First-principles data

hydroxyl-covered monoclinic HfO2(-111) with OH densities of 2.3 nm⁻² (terminal) and 2.3 nm⁻² (bridging), S atom (bonded to 6 F) of intact adsorbed SF6, adsorbed at a surface density of 0.76 × 10¹⁴ per cm²
functional: r²SCAN+rVV10
minimum bond distance r_min(S–F): 1.56 Å
d_max(S–F): 1.60 Å
perpendicular height above the outermost heavy atom of the adsorbate-free substrate: 1.9 Å